Simulation summary

Sn₆Ir₄Y (I4̄2m), Mössbauer signal from 193Ir nuclei by DFT (r2SCAN) => quadrupole splitting (Ir) -1.20 mm/s, field gradient Vzz (Ir) -7.56 ×10²¹ V/m², field gradient's asymmetry (Ir) 0.42